First-principles data

* Nb4Ru5In (P4/mmm): r2SCAN electrons per atom (filled shells, Nb 4d) 4.0, band centre from the Fermi level (filled shells, Nb 4d) -3.52 eV, electrons per atom (filled shells, Ru 4d) 7.3, band centre from the Fermi level (filled shells, Ru 4d) -3.31 eV, electrons per atom (filled shells, In 5s) 1.0, band centre from the Fermi level (filled shells, In 5s) -7.16 eV
* Ag2ZnF8 (P21/c, monoclinic): r2SCAN electrons per atom (filled shells, Ag 4d) 8.9, band centre from the valence band top (filled shells, Ag 4d) -3.05 eV, electrons per atom (filled shells, Zn 3d) 9.9, band centre from the valence band top (filled shells, Zn 3d) -3.18 eV, electrons per atom (filled shells, F 2p) 5.6, band centre from the valence band top (filled shells, F 2p) -2.46 eV
* β-lead phosphate: r²SCAN+rVV10 electrons per atom (filled shells, Pb 6s) 1.9, band centre from the valence band top (filled shells, Pb 6s) -5.25 eV, electrons per atom (filled shells, Pb 6p) 0.8, band centre from the valence band top (filled shells, Pb 6p) -4.12 eV, electrons per atom (filled shells, P 3p) 1.0, band centre from the valence band top (filled shells, P 3p) -5.22 eV
* Ca2ZrTiN4 (P2/m, monoclinic): r2SCAN electrons per atom (filled shells, Zr 4d) 2.1, band centre from the valence band top (filled shells, Zr 4d) -3.08 eV, electrons per atom (filled shells, Ti 3d) 2.2, band centre from the valence band top (filled shells, Ti 3d) -2.82 eV, electrons per atom (filled shells, N 2p) 4.4, band centre from the valence band top (filled shells, N 2p) -2.41 eV
* Tb2Rh3Sn5 (Cmc21): r2SCAN electrons per atom (filled shells, Sn 5p) 2.6, band centre from the Fermi level (filled shells, Sn 5p) -3.13 eV
* K3InNp2O9 (P-3m1, trigonal): r²SCAN+U electrons per atom (filled shells, Np 6d) 1.7, band centre from the valence band top (filled shells, Np 6d) -3.02 eV, electrons per atom (filled shells, Np 5f) 3.5, band centre from the valence band top (filled shells, Np 5f) -1.46 eV, electrons per atom (filled shells, O 2p) 4.7, band centre from the valence band top (filled shells, O 2p) -1.91 eV
* C3H6N7NaO2 (C2/c, monoclinic): r²SCAN+rVV10 electrons per atom (filled shells, H 1s) 0.5, band centre from the valence band top (filled shells, H 1s) -6.44 eV
* DyPtGa (Pnma, orthorhombic): r2SCAN electrons per atom (filled shells, Ga 4p) 2.3, band centre from the Fermi level (filled shells, Ga 4p) -2.96 eV
* SbO2H5Cl6 (C2/c, monoclinic): r²SCAN+rVV10 electrons per atom (filled shells, H 1s) 0.4, band centre from the valence band top (filled shells, H 1s) -7.74 eV, electrons per atom (filled shells, Cl 3p) 5.4, band centre from the valence band top (filled shells, Cl 3p) -1.39 eV
* H2ICl2 (C2/c): r²SCAN+rVV10 electrons per atom (filled shells, H 1s) 0.4, band centre from the Fermi level (filled shells, H 1s) -6.65 eV, electrons per atom (filled shells, I 5p) 5.0, band centre from the Fermi level (filled shells, I 5p) -2.11 eV, electrons per atom (filled shells, Cl 3p) 5.3, band centre from the Fermi level (filled shells, Cl 3p) -3.58 eV
* CaThN2 (I41/amd, tetragonal): r2SCAN electrons per atom (filled shells, Th 6d) 1.9, band centre from the valence band top (filled shells, Th 6d) -2.00 eV, electrons per atom (filled shells, Th 5f) 0.7, band centre from the valence band top (filled shells, Th 5f) -1.15 eV, electrons per atom (filled shells, N 2p) 4.2, band centre from the valence band top (filled shells, N 2p) -1.36 eV
* Mg2ZnGa (Amm2, orthorhombic): r2SCAN electrons per atom (filled shells, Zn 3d) 10, band centre from the Fermi level (filled shells, Zn 3d) -7.74 eV, electrons per atom (filled shells, Ga 4s) 1.6, band centre from the Fermi level (filled shells, Ga 4s) -6.52 eV, electrons per atom (filled shells, Ga 4p) 3.5, band centre from the Fermi level (filled shells, Ga 4p) -2.91 eV
* Y6AuTe3S2 (C2/m, monoclinic): r²SCAN+rVV10 electrons per atom (filled shells, Te 5p) 4.5, band centre from the Fermi level (filled shells, Te 5p) -4.18 eV, electrons per atom (filled shells, S 3p) 4.7, band centre from the Fermi level (filled shells, S 3p) -5.29 eV
* IrGe2 (I4/mcm, tetragonal): r2SCAN electrons per atom (filled shells, Ir 5d) 8.0, band centre from the Fermi level (filled shells, Ir 5d) -3.61 eV, electrons per atom (filled shells, Ge 4s) 1.5, band centre from the Fermi level (filled shells, Ge 4s) -8.95 eV, electrons per atom (filled shells, Ge 4p) 2.6, band centre from the Fermi level (filled shells, Ge 4p) -4.52 eV
* LiCuP3O9 (P-1, triclinic): r²SCAN+U electrons per atom (filled shells, Cu 3d) 9.1, band centre from the valence band top (filled shells, Cu 3d) -2.80 eV, electrons per atom (filled shells, P 3p) 1.1, band centre from the valence band top (filled shells, P 3p) -5.94 eV, electrons per atom (filled shells, O 2p) 5.1, band centre from the valence band top (filled shells, O 2p) -3.15 eV
* BaLaO2I (P21/m, monoclinic): r²SCAN+rVV10 electrons per atom (filled shells, O 2p) 5.0, band centre from the valence band top (filled shells, O 2p) -0.92 eV, electrons per atom (filled shells, I 5p) 5.5, band centre from the valence band top (filled shells, I 5p) -1.65 eV
* Gd2OsIrP2O2 (P-4m2): r2SCAN electrons per atom (filled shells, Ir 5d) 7.8, band centre from the Fermi level (filled shells, Ir 5d) -4.10 eV, electrons per atom (filled shells, P 3p) 3.4, band centre from the Fermi level (filled shells, P 3p) -5.23 eV, electrons per atom (filled shells, O 2p) 4.8, band centre from the Fermi level (filled shells, O 2p) -4.64 eV
* Ru2Ga (I4/mmm): r2SCAN electrons per atom (filled shells, Ru 4d) 7.2, band centre from the Fermi level (filled shells, Ru 4d) -3.16 eV, electrons per atom (filled shells, Ga 4s) 1.0, band centre from the Fermi level (filled shells, Ga 4s) -7.58 eV, electrons per atom (filled shells, Ga 4p) 2.2, band centre from the Fermi level (filled shells, Ga 4p) -4.37 eV
* Ta3Nb3Ir2 (R32, rhombohedral): r2SCAN electrons per atom (filled shells, Ta 5d) 3.9, band centre from the Fermi level (filled shells, Ta 5d) -2.57 eV, electrons per atom (filled shells, Nb 4d) 4.3, band centre from the Fermi level (filled shells, Nb 4d) -2.54 eV, electrons per atom (filled shells, Ir 5d) 7.8, band centre from the Fermi level (filled shells, Ir 5d) -3.67 eV
* Sc5Zn4Al (P4/mmm, tetragonal): r2SCAN electrons per atom (filled shells, Sc 3d) 2.1, band centre from the Fermi level (filled shells, Sc 3d) -1.61 eV, electrons per atom (filled shells, Zn 3d) 9.9, band centre from the Fermi level (filled shells, Zn 3d) -7.26 eV, electrons per atom (filled shells, Al 3p) 2.6, band centre from the Fermi level (filled shells, Al 3p) -2.45 eV
* ScTi3Cu2 (P4mm, tetragonal): r2SCAN electrons per atom (filled shells, Sc 3d) 2.0, band centre from the Fermi level (filled shells, Sc 3d) -1.25 eV, electrons per atom (filled shells, Ti 3d) 3.0, band centre from the Fermi level (filled shells, Ti 3d) -1.31 eV, electrons per atom (filled shells, Cu 3d) 9.7, band centre from the Fermi level (filled shells, Cu 3d) -3.45 eV
* Ba2Ag3Ga4Sn (P-4m2): r2SCAN electrons per atom (filled shells, Ga 4p) 2.5, band centre from the Fermi level (filled shells, Ga 4p) -2.40 eV, electrons per atom (filled shells, Sn 5s) 1.3, band centre from the Fermi level (filled shells, Sn 5s) -7.54 eV, electrons per atom (filled shells, Sn 5p) 2.8, band centre from the Fermi level (filled shells, Sn 5p) -3.23 eV
* SrCr6S8 (R-3): r2SCAN electrons per atom (filled shells, Cr 3d) 4.8, band centre from the Fermi level (filled shells, Cr 3d) -2.72 eV, electrons per atom (filled shells, S 3p) 4.8, band centre from the Fermi level (filled shells, S 3p) -4.04 eV
* Pd4AgTe (P21/m, monoclinic): r2SCAN electrons per atom (filled shells, Te 5p) 3.9, band centre from the Fermi level (filled shells, Te 5p) -4.86 eV